Calculated properties

## hexagonal NNb [#187], Os diffusing by the vacancy mechanism, on the N sublattice, in a pair with one N vacancy
PBEsol on r2SCAN geometries results
remark: not checked against measurements; may not be converged with the cell's size
vacancy–solute binding energy, positive for attraction: 1.94 eV

## hexagonal B₂Hf [#191], Ca diffusing by the vacancy mechanism, on the Hf sublattice, in a pair with one Hf vacancy
r2SCAN results
remark: not checked against measurements; may not be converged with the cell's size
vacancy–solute binding energy, positive for attraction: -0.40 eV

## tetragonal Al₃Nb [#139], Bi diffusing by the vacancy mechanism, on the Al sublattice, in a pair with one Al vacancy
optB86b-vdW on r2SCAN geometries results
remark: not checked against measurements
vacancy–solute binding energy, positive for attraction: 0.83 eV

## tetragonal Al₂Cu [#140], Re diffusing by the vacancy mechanism, on the Al sublattice, in a pair with one Al vacancy
optB86b-vdW on r2SCAN geometries results
remark: not checked against measurements
vacancy–solute binding energy, positive for attraction: 0.18 eV